DFT results

Within r²SCAN+rVV10, (2×1) Si(100) with Br on every dimer atom, one each, after 6.8 nm⁻² of the Br is displaced by F (cell area 1.18 nm²) (remark: from a provisional projection) is found to have a mean F-Si ICOHP for added fluorine bonded to 1 Si of -8.17 eV and a mean ICOBI per F–Si bond, added F with 1 Si neighbours of 0.67.